Computed values

Formula	Space group	Case	Theory	Remark	Result
elemental silicon	-	complex formed by substitutional gold and a chromium interstitial, total magnetic moment 3 μB for q = 0 and 4 μB for q = -1	HISS	such values missed their lab check	Franck–Condon relaxation energy in charge state 0 after a vertical transition from charge state -1 0.12 eV; Huang–Rhys factor on the q = 0 potential energy surface, starting from the q = -1 structure 7.0; effective harmonic phonon energy of the q = 0 potential energy curve in the 0/-1 configuration coordinate diagram 17 meV; Franck–Condon relaxation energy in charge state -1 after a vertical transition from charge state 0 0.11 eV; Huang–Rhys factor on the q = -1 potential energy surface, starting from the q = 0 structure 6.5; effective harmonic phonon energy of the q = -1 potential energy curve in the 0/-1 configuration coordinate diagram 16 meV
ordered Hf₀.₅Zr₀.₅O₂	Pc	aluminum at the zirconium position, total magnetic moment 2 μB for q = +1 and 1 μB for q = 0	hybrid DFT (HSE06)	the same atoms are lower as another defect; from an extrapolated curve; such values missed their lab check	Franck–Condon relaxation energy in charge state +1 after a vertical transition from charge state 0 1.06 eV; Huang–Rhys factor on the q = +1 potential energy surface, starting from the q = 0 structure 32
alpha-Al2O3	R-3c	Tc on Al's site, net spin 1 μB at charge +3 and 2 μB at charge +2	DD-r²SCAN	such values missed their lab check	Franck–Condon relaxation energy in charge state +3 after a vertical transition from charge state +2 1.16 eV; Huang–Rhys factor on the q = +3 potential energy surface, starting from the q = +2 structure 15; effective harmonic phonon energy of the q = +3 potential energy curve in the +3/+2 configuration coordinate diagram 69 meV; Franck–Condon relaxation energy in charge state +2 after a vertical transition from charge state +3 1.22 eV; Huang–Rhys factor on the q = +2 potential energy surface, starting from the q = +3 structure 15; effective harmonic phonon energy of the q = +2 potential energy curve in the +3/+2 configuration coordinate diagram 70 meV
low quartz (silicon dioxide)	-	complex formed by sulfur at the oxygen position and a hydrogen interstitial, spin state with total moment 0 μB for defect charge +1 and 1 μB for defect charge 0, metastable form of the defect at charge 0	hybrid DFT (HSE06)	one charge is never the lowest (negative U); from an extrapolated curve; such values missed their lab check	Franck–Condon relaxation energy in charge state 0 after a vertical transition from charge state +1 2.29 eV
4H-carborundum	-	complex formed by gallium at the silicon position and vanadium at the silicon position, Si(h) and Si(k) sites, total magnetization 0 μ_B (q = 0) and 1 μ_B (q = -1)	DD-r²SCAN	such values missed their lab check	Franck–Condon relaxation energy in charge state 0 after a vertical transition from charge state -1 0.36 eV; Huang–Rhys factor on the q = 0 potential energy surface, starting from the q = -1 structure 4.2; effective harmonic phonon energy of the q = 0 potential energy curve in the 0/-1 configuration coordinate diagram 76 meV; Franck–Condon relaxation energy in charge state -1 after a vertical transition from charge state 0 0.36 eV; Huang–Rhys factor on the q = -1 potential energy surface, starting from the q = 0 structure 4.4; effective harmonic phonon energy of the q = -1 potential energy curve in the 0/-1 configuration coordinate diagram 75 meV